Simulation summary

PbHgSn<sub>2</sub>Se<sub>4</sub> in Pmmm, No. 47 was studied in r²SCAN+rVV10 (remark: doubtful: it includes the strain energy of another functional's geometry), where its formation energy per atom equals -0.41 eV/atom. ordered In<sub>0.75</sub>Ga<sub>0.25</sub>Bi in I-42m, No. 121 was studied in r²SCAN+D3(BJ)-ATM, where its formation energy per atom equals -0.04 eV/atom. LaSrMg4 in F-43m was studied in r²SCAN, where its formation energy per atom equals -0.12 eV/atom. ordered Ge<sub>0.6875</sub>Si<sub>0.3125</sub> in P3m1, No. 156 was studied in HSE (remark: doubtful: it includes the strain energy of another functional's geometry), where its formation energy per atom equals 0.02 eV/atom. Within DFT-LDA, MgAg<sub>2</sub>TiS<sub>4</sub> in I-4, No. 82 (remark: doubtful: it includes the strain energy of another functional's geometry) is found to have a formation energy per atom of -0.88 eV/atom. Within HSE, Hf2MoAg in P4/mmm is found to have a formation energy per atom of -0.08 eV/atom. Within RPA@r²SCAN, ordered CaSe<sub>0.5</sub>Te<sub>0.5</sub> in P-6m2, No. 187 is found to have a formation energy per atom of -1.86 eV/atom. Within HSE, ZrNi<sub>2</sub>Cu in I4/mmm, No. 139 is found to have a formation energy per atom of -0.31 eV/atom.